Simulation summary

rhombohedral In3Al2P4Bi in R3m, rhombohedral / M05 / computed min. direct gap: 0.920 eV